DFT (PBE) predicts that AgAlSi2S6 (Cc, No. 9) has a calculated E_gap of 2.63 eV.
HSE06 hybrid DFT gives RaPtI6 (R-3, No. 148) a calculated E_gap of 1.49 eV.
HSEsol gives KLiGeF6 (P312, No. 149) a calculated E_gap of 8.98 eV.
HSE06 hybrid DFT gives CsNdZnTe3 (Cmcm, No. 63) (remark: 4f levels left out) a calculated E_gap of 2.02 eV.
HSE06 hybrid DFT predicts that Tl2SnTe2 (Cm, No. 8) has a calculated E_gap of 0.66 eV.
DD-r²SCANH predicts that alpha-B2O3 (P3121) has a calculated E_gap of 11.07 eV. When it is measured, the band gap is 9.0 eV (α, hexagonal).
r²SCAN+U predicts that AgNiRuO4 (P2/m) has a calculated E_gap of 0.00 eV.
HSE06 hybrid DFT predicts that NbSe2Cl2 (C2/m, No. 12) has a calculated E_gap of 1.26 eV.
r2SCAN meta-GGA predicts that CsAg2F5 (C2/c) has a calculated E_gap of 0.64 eV.
HSE06 hybrid DFT gives CoO2H (Pnnm, No. 58) a calculated E_gap of 3.40 eV.
r2SCAN meta-GGA gives Ca5MgPb3 (P3m1, No. 156) a calculated E_gap of 0.87 eV.
r2SCAN meta-GGA predicts that Gd2OS2 (P21/c) has a calculated E_gap of 2.73 eV.
HSE06 hybrid DFT gives TlSnF7 (R3, No. 146) a calculated E_gap of 3.58 eV.
r2SCAN meta-GGA predicts that HfTi8C (Cmmm, No. 65) has a calculated E_gap of 0.00 eV.
HSE06 hybrid DFT gives Be2AsO2 (P3, No. 143) a calculated E_gap of 1.68 eV.
G0W0 with spin-orbit coupling predicts that BaSiB2O6 (P2_1/c, No. 14) has a calculated E_gap of 8.44 eV.
r2SCAN meta-GGA gives Os2Ir4Be4Si5 (Fmmm) a calculated E_gap of 0.00 eV.
PBE0 predicts that HBO2 (Cc, No. 9) has a calculated E_gap of 9.39 eV.
HSE06 hybrid DFT predicts that Zr2OSe3 (R-3m) has a calculated E_gap of 0.87 eV.
r²SCAN+rVV10 predicts that Au3SBr (R3m) has a calculated E_gap of 2.20 eV.
HSE06 hybrid DFT predicts that Cs2GaAlH4 (Pmc21) has a calculated E_gap of 1.51 eV.
HSE06 hybrid DFT predicts that TlAg2BS3 (Pmmn, No. 59) has a calculated E_gap of 2.31 eV.
r2SCAN meta-GGA gives A15 V3Sb a calculated E_gap of 0.00 eV. When V3Sb (Pm-3n) is measured, the band gap is 0 eV (A15, a metal, no gap).
HSE06 hybrid DFT predicts that Cd2AsBr2 (P2_1/c, No. 14) has a calculated E_gap of 1.86 eV.